Calculated properties

## fcc Ni
r2SCAN results
magnetic moment: 0.74 μB per atom
lab value: saturation moment per atom 0.6 μB (fcc)